Q: What does DFT (r2SCAN) give for AcHfIrO₆ (P312, No. 149)?
A: The distance to the next valence band of its spin is 0.30 eV.

Task: estimate the r2SCAN+U result for Ag₃UI₂Br₆ (C2/m, No. 12).
Answer: distance to the next valence band of its spin 0.06 eV